First-principles data

compound, symmetry, system, method, remark, result
the aqueous reaction H2O + [SiH(OH)(BH3)(SiH3)]⁻ → [Si(OH)2(BH3)(SiH3)]⁻ + H2, -, "undissociated molecules at 1 mol/L in pure water, no explicit solvent", PBE0-D3(BJ)/SMD//B3LYP-D4, checked against only a few measurements, Gibbs free energy of reaction at 25 °C -66.7 kJ/mol
aniline adsorbed on amorphous HfO2 with 6.7 OH per nm², -, "molecular adsorbate, areal density 0.84 nm⁻²", r²SCAN+rVV10, "one small patch, and a learned potential made the glass", "shortest N_ads–Hf_surf bond distance 2.46 Å; shortest H-bond distance r(H···O), adsorbate N-H donor 1.85 Å; largest C-N bond length change upon adsorption 0.029 Å; largest N-H bond length change upon adsorption 0.027 Å"
alpha-aluminum(III) oxide, R-3c, "H–Si complex (H_i–Si_Al), charge +1, spin 1/2, about C1 symmetry, nucleus: Si with 6 O at 1.76 to 1.88 Å, part of the defect, 3.61 Å from the atom with the most spin", DFT-HSE06, this charge is never the stable one; the isotropic part lacks core polarization, Si-29 contact hyperfine constant -8.77 MHz; ²⁹Si dipolar hyperfine coupling T (A∥ = a_iso + 2T) -0.72 MHz
reaction SiH3SiHSiH3* → SiH3SiH* + SiH3* on Si/Ti-terminated C54-TiSi2(131) (axes a < b < c), -, -, harmonic transition-state theory on rev-vdW-DF2, "this method missed its lab check on barriers; the saddle has no imaginary mode on a rigid slab; the barrier may be too low, as DFT didn't follow the whole path", log₁₀ of the forward rate constant kf (s⁻¹) at 200 °C 12.2; log₁₀ of the forward rate constant kf (s⁻¹) at 300 °C 12.3; log₁₀ of the forward rate constant kf (s⁻¹) at 400 °C 12.4
gaseous CH3NCO, -, -, PBE0-D3(BJ), -, dipole moment (magnitude) 2.94 D; ε_HOMO -8.12 eV; computed HOMO-LUMO gap (E_LUMO − E_HOMO) 7.72 eV; ZPVE 133.6 kJ/mol; standard-state entropy at 298 K 286 J/(mol K)
individual Mo atom on the (100) surface of Pd, -, -, DFT-PBEsol, "the adatom is metastable, as it's lower once it enters or rearranges the surface; functionals disagree on its spin", energy change for site exchange with a surface atom -1.331 eV
aqueous-phase Si–O bond scission via O-attack of NH2OH on the SiO2 model cluster Si(OH)F2-OSiH3, -, "microsolvated by 3 extra waters, 1 mol/L etchant, associative route", DLPNO-CCSD(T)/CBS//B3LYP-D4 plus ωB97M-V/SMD solvation, this method missed its lab check; the change with temperature is unreliable, lg(k/s⁻¹) per bond from Eyring theory at 80 °C and c(etchant) = 1 mol/L -0.5
gaseous InMe(tBu), -, name: (tert-butyl)(methyl)indium, PBE0-D3(BJ)//ωB97X-D3(BJ), not checked against measurements, vertical ionisation energy (VIE) 6.52 eV; first adiabatic ionization energy 5.64 eV; EA (vertical) 0.89 eV; AEA 1.27 eV; anion VDE 1.45 eV
Ru(cyclo[CH2CHCHCHCHCH])(cymene) adsorbed on Ru(0001), -, cymene: p-cymene, r²SCAN+rVV10//rev-vdW-DF2, the same calculation in rev-vdW-DF2 missed its lab check, "ΔEf (vs. Ru(s), CH4(g), H2(g)) 13.40 eV"
"1T-PtSe2 (monolayer, free-standing), defect: Pd adatom", -, -, dielectric-dependent range-separated hybrid r²SCAN, -, equilibrium charge state at midgap 0.00 e; maximum stable charge state 1 e; lowest thermodynamically stable charge state -1 e
gas-phase dissociative ionization e⁻ + HfCl(OMe) → Hf(OMe) + Cl⁺ + 2 e⁻, -, -, PBE0-D3(BJ)//ωB97X-D3(BJ), not checked against measurements; the spin-orbit correction may lower a closed shell slightly too much, thermochemical onset at 0 K 18.09 eV
the aqueous equilibrium [Cu(NO3)(H2O)3] + NO3⁻ ⇌ [Cu(NO3)2(H2O)2]⁻ + H2O, -, "ligand, in any protonation state: nitrate", ωB97M-V/C-PCM//B3LYP-D4 with no outer waters, the same calculation in ωB97M-V/SMD missed its lab check, binding constant expressed as log10 K at 25 °C 0.9
HBr adsorbed on bare Ir(111), -, "coverage 0.98 per nm², reacted: split into Br (on Ir) and H (on Ir), 1 Br-H bond opened", r²SCAN+rVV10, this method missed its lab check; other products may be lower, "reaction energy for chemisorption from the gas, with reaction at the surface (negative = exothermic) -2.02 eV"
copper dialuminide (CuAl2), I4/mcm, "unsupported 1.84-nm-thick nanosheet with (110) faces, made, ordered hydrogen adsorption at 4.9 atoms/nm² on the upper face of a slab of 17 atomic planes, each side ending in Al initially 1.35 Å from the Al plane beneath", PBEsol on rescaled r²SCAN geometries, not checked against measurements, "adsorption energy per H atom relative to ½ H2 (negative = bound, no ZPE) -0.36 eV"
Cu(100) (clean surface), -, "ordered monolayer of the phosphonic acid C12H11O3P (R-PO(OH)2 → RPO3H* + ½ H2, R = biphenyl-4-yl), surface density 3.94 molecules per nm², 2 in each cell", rev-vdW-DF2, this kind of calculation missed its lab check; such tilts were far too large, mean tilt angle θ of the tails relative to the surface normal 21 deg
underdense amorphous InGaZnO4 of density 5.24 g/cm³, -, "In atom (bonded to 6 O at 2.07 to 2.24 Å), pristine, quenched model 1", DFT-r2SCAN, "such values missed their lab check, which had only other elements; a learned potential made the glass", ¹¹⁵In NQCC (C_Q) 186 MHz; quadrupolar asymmetry parameter ηQ 0.84
amorphous SiO2 with 4.1 OH/nm², -, "reaction [CH3O3S]* + Ru(EtCp)2 → EtCp* + [CH3O3S]Ru(EtCp) (Ru(EtCp)2 = bis(ethylcyclopentadienyl)ruthenium) at a full inhibitor layer of methanesulfonic acid (bound by MeSO3H + OH* → CH3SO3* + H2O; 3.4 per nm²), less one molecule per cell,, cell footprint 1.45 nm², gas pressure set to 10 Pa", transition-state theory on HSE06-D3(BJ)//r²SCAN+rVV10, "not checked against measurements; from a constrained structure, not a true saddle; one patch of a glass that a learned potential made; the constraint may raise the top; the slab has a lower form; with estimated vibrations", "log10 of the net turnover frequency in s⁻¹ at 150 °C, neglecting competing reactions -42.1; log10 of the net turnover frequency in s⁻¹ at 250 °C, neglecting competing reactions -34.7; log10 of the net turnover frequency in s⁻¹ at 350 °C, neglecting competing reactions -29.6"
otherwise H-terminated Si(001)-(2×1), -, "reaction SbH3(g) → SbH2* + H* (dissociative adsorption) at the two atoms of one dimer (bare Si and bare Si), 2.36 nm² slab cell", RPBE//r²SCAN+rVV10, not checked against measurements, "adsorption energy before reaction, E(adsorbed) − E(separated) -0.26 eV; reaction energy relative to the separated reactants -2.13 eV"
Pt on free-standing 1L h-BN with a V_B whose 3 under-coordinated rim atoms are replaced by O, -, at the first-order saddle point of the penetration path, r²SCAN+rVV10, -, atom-to-midplane distance of the sheet 1.14 Å; QTAIM charge of Pt -0.04 e; μ_Pt (Hirshfeld) 0.00 μ_B; total spin moment M_tot 0 μ_B; r_min(Pt–B) 1.94 Å; r_min(Pt–O) 1.99 Å
bimolecular gas-phase exchange TaCl5 + Al(CH3)3 → Ta(CH3)Cl4 + Al(CH3)2Cl, -, -, collision theory for hard spheres 5 Å across, "not checked against measurements; no saddle was found, and the real rate may be far lower", log10 of an upper bound on the high-pressure-limit rate coefficient in cm³ molecule⁻¹ s⁻¹ at 100 °C -9.5; log10 of an upper bound on the high-pressure-limit rate coefficient in cm³ molecule⁻¹ s⁻¹ at 200 °C -9.5; log10 of an upper bound on the high-pressure-limit rate coefficient in cm³ molecule⁻¹ s⁻¹ at 300 °C -9.5; log10 of an upper bound on the high-pressure-limit rate coefficient in cm³ molecule⁻¹ s⁻¹ at 400 °C -9.4
Si dangling bond bonded to two C atoms and one N atom near the interface between nitrided SiO2 and 4H-SiC(11-20), -, "0.6 Å into the 4H-SiC from interface 1, total charge 0, reaction: Si• + NH3 → Si-NH2 + H", LC-ωPBE + transition-state theory with a kT/h prefactor, one path at one site in one model; the bonds that change differ from those named; not checked against measurements, log₁₀ of the forward reaction rate (s⁻¹) including zero-point energy at 125 °C -1.3; log₁₀ of the forward reaction rate (s⁻¹) including zero-point energy at 400 °C 4.7; log10(k_rev/s⁻¹) with zero-point energy correction at 125 °C 5.9; log10(k_rev/s⁻¹) with zero-point energy correction at 400 °C 9.0
(100)-oriented orthorhombic HfO2 on amorphous SiO2, -, mean line of the regular Si atoms inside the amorphous SiO2 in a stack, PBEsol on HSE06 geometries, one small model of the interface; the frozen core made Si's shifts 12% too large in test molecules, 1σ site-to-site variation in initial-state ΔBE(Si 2p) 0.18 eV
organosilicate glass (SiCOH) with CH2 as a quarter of its bridges (modelled as Si32C16O48H32), -, one H2 molecule, transition-state theory on r²SCAN+rVV10, "not checked against measurements; the glass is a bond-switching model; uncertain by an order of magnitude or more; a real film may be far more permeable; in some cells the top is approximate, as no saddle converged", "5-cell median of log₁₀ permeability at 25 °C in the dilute limit, with permeability in mol·m/(m²·s·Pa) -17.6; 5-cell median of log₁₀ permeability at 200 °C in the dilute limit, with permeability in mol·m/(m²·s·Pa) -15.6; 5-cell median of log₁₀ permeability at 400 °C in the dilute limit, with permeability in mol·m/(m²·s·Pa) -14.6"
cubic strontium titanium trioxide, -, Cu at the Ti position (Cu_Ti), DD-RSH-CAM, this charge state isn't settled, Cu–O nearest-neighbour bond length for charge -2 2.00 Å; displacement of Cu from the lattice site in charge state -2 0.00 Å
amorphous ternary oxide containing indium and gallium in a mole ratio of 1 to 1, -, O atom (of those within 4 Å) whose 1s level changes most at an O vacancy holding two H (charge 0), r²SCAN ΔSCF, not checked against measurements; a learned potential made the glass; some sites include a lasting rearrangement of the glass, "ΔEB(O 1s) relative to the O average in the defect-free film (mean of 4 sites) 0.02 eV; O 1s BE shift vs. the defect-free film's O mean (lowest of 4 sites) -0.35 eV; maximum ΔEB(O 1s) over 4 sites, referenced to the mean for O in the defect-free film 0.39 eV; 1σ width of the O 1s core-level shift (CLS) distribution for 4 sites 0.41 eV"
removal of NH2 from gaseous La(NH2)3 to leave La(NH2)2, -, -, PBE0-D3(BJ)//ωB97X-D3(BJ), not checked against measurements, bond dissociation energy (BDE) at 0 K 3.89 eV
tetragonal (P42/nmc) ZrO2 with In on 6.25% of the cation sites and compensating vacancies on 1.56% of the O sites, -, "stress-free, one quasi-random Zr30In2O63 cell", DFT (LDA), not checked against measurements, orientationally averaged ε∞ 5.55
an O vacancy holding two H in amorphous In-Ga-Zn oxide (In:Ga:Zn = 4:2:3), -, -, DD-PBE0, a learned potential made the glass; not checked against measurements; in r2SCAN it would probably ionise first at some sites, "SD over sites of the lowest one-hop barrier, H moving among the metal atoms, q = 0 0.42 eV"
conversion of AlI* + H* to Al* + HI* over the molybdenum (111) surface, -, -, harmonic transition-state theory on optB88-vdW//rev-vdW-DF2, "the same calculation in rev-vdW-DF2 missed its lab check on barriers; only an estimate, as no saddle converged", "log10 k_fwd (s⁻¹ per site, unit coverages) at 200 °C -9.3; log10 k_fwd (s⁻¹ per site, unit coverages) at 300 °C -5.4; log10 k_fwd (s⁻¹ per site, unit coverages) at 400 °C -2.6; log10(k_rev/s⁻¹) at 300 °C, per site at unit coverages 10.1"
wurtzite GaN, P63mc, "Fe on Ga's site next to interstitial H, charge +1, C3v symmetry, atom: the defect's H, with 1 N and 1 Fe as neighbours", DFT-r2SCAN, -, N–H–Fe bond angle 180 deg
"SiH4 adsorbed on hydroxylated MgO(111), with 13.1 bridging OH per nm²", -, "molecular adsorbate, areal density 1.09 nm⁻²", r²SCAN+rVV10, -, minimum nonbonded Si(ads)···H(surf) distance 2.96 Å; largest Si-H bond length change upon adsorption 0.002 Å
neutral Ar atom interacting with a neutral Hg atom in vacuum, -, "lowest-energy electronic solution found, classical scattering integral over the repulsive part of the pair potential, energy as ECM", scalar-relativistic CCSD(T), not checked against measurements, transport cross-section σtr at E = 100 eV 4.61 Å²; transport cross-section σtr at E = 300 eV 2.80 Å²; transport cross-section σtr at E = 1000 eV 1.52 Å²